DFT (PBEsol) predicts that a 4-atom Ru cluster on bare cubic TaN(100), distorted (lowest form found, unreacted with the surface) (remark: the same calculation in r2SCAN+rVV10 missed its lab check; rests on an intact structure that is metastable against reacting with the surface; a soft, vacancy-free slab, unlike the real crystal) has a cluster binding energy per atom vs. separated adatoms on the surface (positive = bound) of 0.56 eV and a ΔE for detaching one adatom to infinite separation on the surface of 0.71 eV.

r2SCAN+rVV10 predicts that a free-standing (001) film of 6 cation layers cut from monoclinic (P21/c) HfO2 (2×1 cell, bare) (remark: not checked against measurements) has a mean nearest-neighbor cation–anion distance in cation layer 1 from the surface (two-face average) of 2.054 Å, a mean nearest-neighbor cation–anion distance in cation layer 2 from the surface (two-face average) of 2.114 Å and a mean nearest-neighbor cation–anion distance in cation layer 3 from the surface (two-face average) of 2.121 Å.

r2SCAN+rVV10 predicts that one Ta atom on free-standing monolayer 1T-PtSe2 with two Se vacancies, one in each face and as close as they can be (where it lands, in a periodic sheet of 46 atoms) has a highest occupied eigenvalue aligned to the electrostatic vacuum potential on the atom's side of -5.26 eV and an absolute LUMO level on the vacuum scale, atom side of -4.84 eV.

PBEsol ΔSCF on r2SCAN+rVV10 geometries gives a surface Mo atom (bonded to 10 Mo, and to Cl of the adsorbate; level with the adsorbate-free surface's top heavy atom; one of 6 alike) beside intact adsorbed TiCl4 on clean Mo(110) (θ = 0.89 nm⁻²) (remark: its lab check passed, but had no case like this; partly dissociated, with a bond stretched by over 18%; at best metastable, as a reacted form is lower) a Mo 3d5/2 BE (vs. EF, one-point calibration to experiment) of 227.73 eV and a XPS chemical shift of Mo 3d5/2 from the substrate component of -0.17 eV.